According to r2SCAN meta-GGA, Ga3IrSc4 (Pmm2, No. 25) has a CIELAB lightness L* of 75, a CIE 1976 a* coordinate of 4, a color parameter b* of 7 and a chroma in the CIE L*a*b* colour space of 9.
At the r2SCAN meta-GGA level, ZnCu4Ca2Si3 (P-4m2, No. 115) shows a CIELAB lightness L* of 79, a CIE 1976 a* coordinate of 5, a color parameter b* of 5 and a chroma in the CIE L*a*b* colour space of 7.